DFT results

lanthanum monofluoride (LaF) in I4/mmm by r2SCAN (remark: the magnetic order is undecided) → site magnetic moment (max.) 0.22 μB, μ_0M_s 0.08 T, magnitude of the spin polarization at the Fermi level 34 %, magnetic energy difference ΔE = E_other − E_FM (lowest-energy other order) 1 meV per magnetic atom